Calculated properties

We ran r²SCAN+rVV10 on a native Cd interstitial (Cdᵢ) in Cd₂ZnSe₂S in Cmc2₁, no. 36 (remark: with one Zn atom pushed out of its site, with the framework broken) and found that its binding energy Eb of one inserted Cd atom is -2.43 eV.